Calculated properties

CuMn2InTe4 (I-42m) | SevenNet-0 (machine-learned potential) | energy of formation -0.22 eV per atom